First-principles data

| compound | case | theory | remark | reaction energy (each species adsorbed separately) [eV] |
|---|---|---|---|---|
| elementary step BH₃* → BH₂* + H* on B-covered Rh(211) with 10.3 preadsorbed B atoms per nm² | simulation cell of 1.07 nm² in the surface plane | RPBE//rev-vdW-DF2 | not checked against measurements | -0.43 |